Calculated properties

r2SCAN+rVV10 predicts that CuGaSnSe4 in I-4 (at 300 K) has a phonon thermal conductivity (κph) of 5.3 W m-1 K-1, a lattice thermal conductivity κ_pure of isotopically pure material of 5.4 W m-1 K-1, a lattice thermal conductivity κL for 100 nm grains of 2.8 W m-1 K-1, a thermal diffusivity due to phonons of 3.3 mm²/s, an isochoric heat capacity per unit volume of 1.60 MJ/(m³ K) and an anharmonic linewidth/frequency (heat-capacity-weighted, %) of 1.2.